hexagonal Hf6CoZn2 (P-62m) by r2SCAN → magnetisation 0.056 T, spin polarisation at Fermi level 19 %
hexagonal MoTeSe (P-6m2) by r2SCAN+rVV10 → elastic constant (C11) 157 GPa, elastic constant (C12) 37.6 GPa, elastic constant (C13) 11.6 GPa, elastic constant (C33) 46.6 GPa, elastic constant (C44) 16.8 GPa